compound	symmetry	case	functional	remark	result
4H-silicon carbide	-	Rh interstitial, 4H structure, defect charge +1, spin state S = 1, point group ≈ C_3v	PBEsol on HSE06 geometries	the ground state is unsure	N↑ − N↓ summed over all C atoms 0.62 electrons; N↑ − N↓ summed over all Rh atoms 0.91 electrons; N↑ − N↓ summed over all Si atoms 0.48 electrons
C	Fd-3m	N on C's site next to S on C's site, charge +2, spin 1/2, about C3v symmetry	r2SCAN on HSE06 geometries	-	N↑ − N↓ summed over all C atoms 0.19 electrons; N↑ − N↓ summed over all N atoms 0.45 electrons; N↑ − N↓ summed over all S atoms 0.37 electrons
HfO2	Pca21	C on O's site next to N on O's site, charge 0, spin 1/2, on the O site with 4 Hf at a mean 2.18 Å and the O site with 4 Hf at a mean 2.18 Å, about C1 symmetry	DD-PBE0 on HSE06 geometries	the electron may be partly the host's own	N↑ − N↓ summed over all C atoms 0.54 electrons; N↑ − N↓ summed over all Hf atoms 0.16 electrons; N↑ − N↓ summed over all N atoms 0.16 electrons; N↑ − N↓ summed over all O atoms 0.14 electrons